Computed values

Task: estimate the DFT-HSE06 result for monoclinic Cs2Mg3SnP4 (Cm, #8).
Answer: calculated energy gap 0.78 eV